First-principles data

Crystal, Space group, Case, Theory, Result
Mn2FeTaO6, R3, "neutral missing iron atom, supercell of 40 atoms", r²SCAN, average outward movement of the atoms coordinating the defect site 0.200 Å; maximum atomic displacement in the host lattice 0.345 Å
KAuTe, P63/mmc, -, HSE06, calculated highest occupied to lowest unoccupied eigenvalue gap 0.133 eV
TaNiGe, P-62m, "neutral antisite tantalum on the nickel sublattice, supercell of 27 atoms", PBEsol, electronic density of states near the Fermi level (within about 0.4 eV) 0.585 states/eV per atom
Ir3Co, P-6m2, "aluminum dopant on a cobalt site, substituted fraction x = 1/9", vdW-DF2, electronic density of states near the Fermi level (within about 0.4 eV) 1.215 states/eV per atom; DOS spin polarization near EF -1.87 %; total spin moment per cell 12.78 Bohr magnetons; largest single-site spin moment (m_max) 1.486 Bohr magnetons